ScPt in Cmcm, no. 63 | r2SCAN | scandium 3d density of states at the Fermi energy per eV per scandium atom: 0.83 | platinum 5d density of states at the Fermi energy per eV per platinum atom: 0.14
Au<sub>2</sub>F in C2, no. 5 | r2SCAN | mean ε2 over 800–2500 nm (interband only, no Drude term): 4.3
HfTi<sub>4</sub>Se<sub>8</sub> in R-3m, no. 166 | r2SCAN | net magnetic moment μ: 0.08 Bohr magnetons per atom
Ge<sub>2</sub>SeS in R3m, no. 160 | r²SCAN+SOC | valence-band spin splitting: 49 meV | valence-band spin-splitting coefficient α: 0.33 eV Å | SOC-induced conduction-band spin splitting: 25 meV
Zr<sub>3</sub>NbIn<sub>2</sub> in Cmmm, no. 65 | r2SCAN | 5p orbital population per In atom (occupied states): 2.3 | centre of gravity of the occupied In 5p states with respect to the Fermi energy: -2.34 eV
BaZr(IO<sub>3</sub>)<sub>6</sub> in P-1, no. 2 | r2SCAN | barium electric field gradient (V<sub>zz</sub>): 7.00 ×10²¹ V/m² | EFG asymmetry parameter η at the Ba site: 0.38 | magnitude of C<sub>Q</sub>(Ba): 39.9 MHz | maximum barium nuclear quadrupole resonance (NQR) frequency: 20.4 MHz | zirconium electric field gradient (V<sub>zz</sub>): -2.15 ×10²¹ V/m² | EFG asymmetry parameter η at the Zr site: 0.91
MgCdCr<sub>4</sub>O<sub>8</sub> in F-43m, no. 216 | r²SCAN+U | chromium electric field gradient (V<sub>zz</sub>): -1.74 ×10²¹ V/m² | EFG asymmetry parameter η at the Cr site: 0.18 | magnitude of C<sub>Q</sub>(Cr): 6.33 MHz | maximum chromium nuclear quadrupole resonance (NQR) frequency: 3.18 MHz
Tl<sub>2</sub>TcI<sub>2</sub>Br<sub>4</sub> in C2/m, no. 12 | HSE06 | theoretical E<sub>g</sub>^dir: 2.12 eV
Mg<sub>3</sub>Au<sub>4</sub>Ge in R-3m, no. 166 | r2SCAN | 5d orbital population per Au atom (occupied states): 9.8 | centre of gravity of the occupied Au 5d states with respect to the Fermi energy: -5.07 eV | 4s orbital population per Ge atom (occupied states): 1.8 | centre of gravity of the occupied Ge 4s states with respect to the Fermi energy: -8.30 eV | 4p orbital population per Ge atom (occupied states): 3.3 | centre of gravity of the occupied Ge 4p states with respect to the Fermi energy: -3.85 eV
CsRb(BH4)2 in R-3m | r2SCAN | ab-plane hole mass: 4.9 m_0 | m*<sub>h</sub>,∥c: 4.6 m_0
Ag4SnF10 in I4/m | r2SCAN | ρ × λ (worst axis): 512 ×10⁻¹⁶ Ω m² | spin polarisation of the current: -100 %
Sc<sub>3</sub>MgC<sub>4</sub> in Immm, no. 71 | r2SCAN | ρ × λ (worst axis): 42.1 ×10⁻¹⁶ Ω m²
Ba<sub>3</sub>Fe<sub>2</sub>PdO<sub>9</sub> in P-3m1, no. 164 | r²SCAN+U | bulk modulus: 140 GPa
LiAlTeSe in Cc, no. 9 | r²SCAN+rVV10 | electron effective mass: 0.40 m_0
C<sub>15</sub>H<sub>15</sub>N<sub>5</sub>O<sub>4</sub> in P-1, no. 2 | r²SCAN+rVV10 | atomic volume: 9.0 Å^3/atom
CdCON<sub>2</sub>H<sub>4</sub>Cl<sub>2</sub> in P-1, no. 2 | r²SCAN+rVV10 | elastic stiffness constant C<sub>45</sub>: 1.6 GPa | elastic stiffness constant C<sub>46</sub>: -3.9 GPa | elastic stiffness constant C<sub>56</sub>: -1.4 GPa
Li<sub>2</sub>BaIn<sub>2</sub>Sn<sub>2</sub> in R-3m, no. 166 | r2SCAN | bandgap calculated with spin–orbit coupling (SOC): 0.00 eV
Pt<sub>5</sub>AuZn<sub>2</sub> in Pbam, no. 55 | r2SCAN | shortest Pt–Zn bond length: 2.71 Å | d<sub>NN</sub>(Pt–Pt): 2.74 Å | shortest Pt–Au bond length: 2.76 Å
Sr<sub>3</sub>PbBr<sub>8</sub> in C222, no. 21 | r²SCAN+SOC | valence-band spin splitting: 4 meV | SOC-induced conduction-band spin splitting: 38 meV | spin-splitting strength α in the conduction band: 0.16 eV Å
Ca<sub>4</sub>InSnP<sub>2</sub> in Amm2, no. 38 | r²SCAN+rVV10 | G: 19.4 GPa | E: 49.3 GPa | Poisson's ratio: 0.27 | density: 3.35 g/cm³ | bulk modulus under hydrostatic loading: 35.0 GPa | universal elastic anisotropy index: 0.47
Nb<sub>2</sub>Fe<sub>3</sub>Zn in P6<sub>3</sub>/mmc, no. 194 | r2SCAN | zinc electric field gradient (V<sub>zz</sub>): -2.76 ×10²¹ V/m² | EFG asymmetry parameter η at the Zn site: 0.00 | magnitude of C<sub>Q</sub>(Zn): 8.13 MHz | maximum zinc nuclear quadrupole resonance (NQR) frequency: 2.44 MHz
Au8Al2Ge in C2/m | r2SCAN | lightness in the CIE L*a*b* color space: 89 | redness (a*): 1 | b*: 4 | chroma in the CIE L*a*b* colour space: 4
LaRuGa<sub>3</sub> in Pm-3m, no. 221 | r2SCAN | atomic volume: 21.2 Å^3/atom
MgB<sub>2</sub>O<sub>4</sub> in C2/c, no. 15 | r2SCAN | magnitude of C<sub>Q</sub>(B): 0.543 MHz | maximum boron nuclear quadrupole resonance (NQR) frequency: 0.284 MHz